We ran r²SCAN+rVV10 on the (1 1 2) facet of Ag1 Cu2 Sb1 Te4 (No. 121) and found that its surface energy is 0.40 J/m2.
We ran r²SCAN on As1 Cr1 O3 Sc1 Sr2 (No. 129) and found that its magnetic moment is 0.00 μB per atom.
We ran r²SCAN+rVV10 on Ag2 Se1 (No. 62) and found that its magnetic moment is 0.00 μB per atom.
When Be1 Te4 Zn3 (No. 215) is calculated with r²SCAN0, the calculated energy gap is 3.68 eV.
We ran r²SCAN on K1 Nb4 O12 Sr3 (No. 229) and found that its calculated density is 5.50 g/cm^3, its signed distance to the hull of all other phases (positive above) is -5 meV atom⁻¹, its atomisation energy per atom is 6.35 eV atom⁻¹ and its total DOS at the Fermi energy is 0.21 per eV per atom.
When the (3 0 1) facet of Ge1 K2 Te4 Zn1 (No. 121) is calculated with r²SCAN, the surface energy is 0.28 J/m2.
We ran r²SCAN on Cu1 Li2 O2 (No. 71) and found that its shear modulus is 50 GPa and its E-modulus is 129 GPa.
We ran strained cells' stresses (r²SCAN+rVV10) on Ag2 Cd1 Si1 Te4 (No. 82) (temperature: 600, bands: hse06, carriers: holes, doping: 19) and found that its longitudinal modulus used as AMSET input is 66 GPa.
We ran r²SCAN on the (11-24) facet of Ga3 Pd1 Sr2 (No. 187) and found that its vacuum work function is 3.24 eV.
We ran r²SCAN on Co1 Mg1 Zn1 (No. 74) and found that its maximum local magnetic moment is 1.53 μB, its magnetisation μ_0M is 0.00 T, its magnitude of the spin polarization at the Fermi level is 0.00 % and its lowest energy among non-FM spin configurations, referenced to FM is -5 meV per magnetic atom.
We ran r²SCAN, with independent particles on B6 Co21 Sb2 (No. 225) (gap: HSE06) and found that its thickness for OD 3 at 193 nm is 54 nm, its film n at 193 nm is 1.84 and its k_film(193 nm) is 1.97.
We ran r²SCANh on kesterite Ag2ZnSiSe4 and found that its calculated direct band gap is 2.03 eV, its calculated SOC-corrected band gap is 1.98 eV, its calculated density is 5.39 g/cm^3 and its signed distance to the hull of all other phases (positive above) is 2 meV atom⁻¹.
We ran HSE on B1 Cu2 In1 Se4 (No. 82) and found that its calculated direct band gap is 1.77 eV, its calculated density is 5.67 g/cm^3 and its signed distance to the hull of all other phases (positive above) is 24 meV atom⁻¹.
We ran r²SCAN on the (1 1 0) facet of cubic Rb2GeF6 (No. 225) and found that its surface energy is 0.19 J/m2.
We ran DD-r²SCANH with spin-orbit coupling on NaTa3O8 (P21/c) and found that its calculated energy gap is 5.98 eV.
When As4 Se8 Si1 (No. 216) is calculated with evGW0, the calculated energy gap is 1.14 eV.